DFT results

- H/Si(001)-(2×1) (fully covered apart from the reacting sites), band of the wag of SiH2 bonded to Ge and Si (one mode per cell) at the reacting site after the step Si2H6(g) → Si2H5* + H* (at the two atoms of one dimer (bare Si and bare Ge)), lateral cell size 2.4 nm²: r²SCAN+rVV10 (remark: the product may have lower forms) harmonic frequency 691 cm^-1, harmonic freq. (deuterated, H → D) 524 cm^-1